amorphous In-Ga-Zn oxide (In:Ga:Zn = 3:1:2), H on metal at an O vacancy holding two H (charge +2) by HSE06 on r2SCAN geometries (remark: such values missed their lab check, which had only other elements; a learned potential made the glass; some sites include a lasting rearrangement of the glass) -> magnitude of the ²H NQCC C_Q, 7-site average 0.048 MHz, smallest absolute ²H quadrupole coupling constant C_Q among 7 sites 0.028 MHz, max abs(C_Q) for ²H over 7 sites 0.070 MHz, 1σ dispersion in the magnitude of C_Q (e²qQ/h) for ²H over 7 sites 0.015 MHz
amorphous indium gallium zinc oxide with an atomic ratio of In:Ga:Zn = 1:4:1, H on metal at an O vacancy holding one H (charge +1) by HSE06 on r2SCAN geometries (remark: such values missed their lab check, which had only other elements; a learned potential made the glass; some sites include a lasting rearrangement of the glass) -> mean abs(C_Q) of ²H over 3 sites coordinated by 1 Ga and 1 Zn 0.087 MHz, mean abs(C_Q) of ²H over 3 sites coordinated by 1 In and 1 Ga 0.070 MHz